We ran r2SCAN on Na2MnHfS4 in P2/m, #10 and found that its Mn spin moment magnitude (with SOC) is 4.36 μB.